First-principles data

Q: What does r2SCAN+rVV10 give for HfO2 + 6.25 at.% Sc + 6.25 at.% P (cation basis), orthorhombic Pbca, antipolar (stress-free, one quasi-random Hf28Sc2P2O64 cell)?
A: The effective coordination number of Sc is 5.9, the mean bond length of Sc is 2.128 Å, the effective coordination number of Hf is 6.5, the mean bond length of Hf is 2.123 Å, the effective coordination number of P is 4.0 and the mean bond length of P is 1.565 Å.